Task: estimate the PBEsol ΔSCF on r2SCAN+rVV10 geometries result for a C atom (in C6H19HfN4; bonded to 3 H and C; one of 2 alike) of the adsorbed product of the step O-Hf(NEtMe)3* + N2H4 → O-Hf(NEtMe)2(NHNH2)* + HNEtMe (earlier: Hf(NEtMe)4 binds at O-H and loses NEtMe as HNEtMe) on low-cristobalite SiO₂ (101) facet terminated by single silanols at 4.9/nm² (at a coverage of 0.61/nm²) (remark: its lab check passed, but had no case like this; the product may have lower forms).
Answer: C 1s XPS binding energy referred to the vacuum level of the surface before adsorption and calibrated to a single measured peak 289.94 eV